First-principles data

According to PBE, Al1 Ga5 P6 in P3m1 ((0001) plane strained biaxially by -0.5%) (remark: without LO-TO splitting) has a maximum zone-center phonon frequency (no LO-TO splitting) of 443 cm-1.
According to HSE06@PBE, O6 Pb2 Sn1 Zr1 in P4mm has a computed energy gap of 3.44 eV.